Within HSE, Zr at the Ga position in α-AgGaO2 in R-3m, no. 166 (1-in-7 replacement) is found to have an energy of substitution of -3.0 eV.

Within MS-B86bl, a neutral Ti-on-Ga antisite in TiRhPdGa in I-4m2 (32-atom cell, from the pure elements) (remark: doubtful: it includes the strain energy of another functional's geometry) is found to have a formation energy of 1.0 eV.

Within GGA-PBEsol, a (110)-oriented slab of Ca2Pd3 (~9 Å thick, outermost Ca replaced by La) is found to have a DOS near EF (about ±0.2 eV) of 0.406 states/eV per atom.

orthorhombic Pd3Au2Al(010) in Cmmm, no. 65 (18.6 Å thick) was studied in r2SCAN+SOC, where its work function φ equals 4.9 eV.

The (001) surface of MgSi2O5 in Cmcm (4.8 Å film) was studied in HSE12s, where its calculated band gap equals 5.0 eV.

The (110) surface of Co5Ga4Al in P4/mmm (8.0 Å film) was studied in PET-OMat-S (machine-learned potential), where its surface formation energy equals 1.5 J/m2.

Nb at the vanadium position in orthorhombic TiV2Si6 in C222, no. 21 (1-in-8 replacement) was studied in MS-B86bl, where its DOS near EF (about ±0.4 eV) equals 0.348 states/eV per atom.

Within GGA-PBEsol, ScPb2 in P21/m is found to have a Debye temperature ΘD from the average sound velocity of 189.6 K.

Within r2SCAN+SOC, Au at the Pt position (site 2 of 2) in rhombohedral Pt2Cu4Al9 in R3, no. 146 (1-in-4 replacement) is found to have a DOS near EF (about ±0.4 eV) of 0.230 states/eV per atom.

Within HSE, monoclinic Ba2Bi2S5(110) in C2/m, no. 12 (9.7 Å thick) is found to have a surface formation energy of 0.3 J/m2.

triclinic Ir4P3N5 in P1, no. 1 was studied in r²SCAN, where its ΔHf equals -0.1 eV atom⁻¹.

Sn at the Pd position in cubic PdIn in Pm-3m, no. 221 (1-in-16 replacement) was studied in r2SCAN+rVV10, where its DOS near EF (about ±0.4 eV) equals 0.309 states/eV per atom.